{"formula": "wurtzite aluminum monophosphide", "observed": "AlP (zinc-blende, F-43m): electronic permittivity 7.5", "xc": "DFT (r2SCAN)", "electronic permittivity by r2SCAN": 7.37}
{"formula": "Li2Au3Sn", "sg": "P-3m1", "xc": "DFT (r2SCAN)", "phonon-limited resistivity at 300 K along the best direction in r2SCAN [μΩ cm]": 16.91, "ratio of the highest to the lowest resistivity by direction in r2SCAN": 1.05, "phonon-limited resistivity at 77 K by Ziman's formula in r2SCAN [μΩ cm]": 3.97, "rise of the phonon-limited resistivity with temperature at 300 K in r2SCAN [% per K]": 0.343, "Drude lifetime of the electrons at 300 K in r2SCAN [fs]": 6.0, "plasma energy in r2SCAN [eV]": 6.82}
{"formula": "MgZnTe2", "sg": "I-42d", "xc": "r²SCAN+rVV10", "density-of-states mass of the electrons [mₑ]": 0.16, "electron mass in the lightest direction [mₑ]": 0.17, "electron mass in the heaviest direction [mₑ]": 0.17, "electrons' distance to the next band at their edge [eV]": 0.35, "density-of-states mass of the holes [mₑ]": 1.66, "hole mass in the lightest direction [mₑ]": 0.68}
{"formula": "trilithium arsenide", "sg": "P6_3/mmc, no. 194", "observed": "density 2.42 g/cm³ (Na3As type)", "xc": "DFT (r2SCAN)", "density [g/cm³]": 2.49, "energy above competing phases [meV/atom]": -115, "cohesive energy [eV/atom]": 2.72}
{"formula": "TiReO5(CN)", "sg": "Cm", "xc": "r²SCAN+rVV10", "net magnetic moment [μB/atom]": 0.06}
{"formula": "SrGaC3", "sg": "P6/mmm", "xc": "DFT (r2SCAN)", "width of the hyperbolic range of photon energy [eV]": 0.00, "chroma C*": 10, "lightness L*": 68, "redness a*": 3, "yellowness b*": -10, "least plasma energy over polarisations [eV]": 1.93}
{"formula": "BeCN2", "sg": "Cc, no. 9", "xc": "hybrid DFT (HSE06)", "calculated least direct gap [eV]": 3.43}
{"formula": "NaYPt2Sb2", "sg": "P63/mmc", "xc": "DFT (r2SCAN)", "formation energy [eV/atom]": -0.85}
{"formula": "Be2O4Ti", "sg": "P2_12_12, no. 18", "case": "temperature: 300", "xc": "DFT (r2SCAN)", "share of the heat-carrying phonons' scattering that is by four-phonon collisions at 300 K by the Boltzmann equation in r2SCAN [%]": 4, "free path beyond which half of the heat is carried at 300 K by the Boltzmann equation in r2SCAN [nm]": 41.5}
{"formula": "Pb3IF5", "sg": "P4/nmm", "xc": "DD-r²SCANH with spin-orbit coupling", "excess of the least direct gap over the band gap by DD-r2SCANH [eV]": 0.00}
{"formula": "BMgN3Zn2", "sg": "P6_3mc, no. 186", "xc": "r²SCAN+rVV10 with independent particles and HSE06's gap", "electronic permittivity by independent particles": 4.46, "spread of the onset of absorption between polarisations [eV]": 2.33, "limiting solar efficiency of a film 500 nm thick [%]": 23.6, "absorption coefficient at 589 nm [per μm]": 3.32}
{"formula": "Ca2P2Zn", "sg": "Ibam, no. 72", "xc": "DFT (r2SCAN)", "volume [Å³/atom]": 21.9}
{"formula": "BrLiPbSe", "sg": "P4/nmm, no. 129", "xc": "hybrid DFT (HSE06)", "calculated least direct gap [eV]": 1.64}
{"formula": "CdCu4I4Se", "sg": "I-4m2, no. 119", "xc": "derived from a calculation of effective masses (r²SCAN on HSE06+D3's structure, without spin-orbit coupling)", "mean hole mass within the layers in r2SCAN [mₑ]": 0.63}
{"formula": "CNTi2", "sg": "P4/mmm, no. 123", "xc": "isotropic Eliashberg theory in PBEsol", "superconducting temperature by isotropic Eliashberg theory [K]": 1.7}
{"formula": "HNa3S", "sg": "R-3c, no. 167", "xc": "rev-vdW-DF2", "density [g/cm³]": 1.94}